Computed values

When NbMoCo4 (F-43m) is calculated with SevenNet-0 (machine-learned potential), the lowest optical phonon at the zone centre (negative if imaginary) is 74.05 cm⁻¹.